According to DFT-HSE06, an O vacancy in a stack of monoclinic HfO2(010) between TiN(001) electrodes with 3.7 more O per nm² (4.3 Å from the electrode's outer plane at interface 2, in the monoclinic HfO2, at a site bonded to 4 Hf, 9.4×10¹³ per cm²) (remark: one site in one model; includes a wider rearrangement of the stack; only its sign was checked against measurements) has a shift of the electron barrier (positive if the effective work function rises) of -0.15 eV.